interstitial O near the interface of SiO2 on the polar faces of 4H-SiC (7.2 Å into the 4H-SiC from interface 1, the Si face, (0001), of 4H-SiC against SiO2, bonded to 1 C + 2 Si at charge +2, bonded to 4 Si at charge -2) was studied in HSE06 hybrid DFT (remark: one site in one model; shallow levels aren't counted; its depth differs with its charge), where its stable charge state at the VBM of 4H-SiC equals 1 e and its stable charge state for E_F at the 4H-SiC conduction band minimum equals -2 e.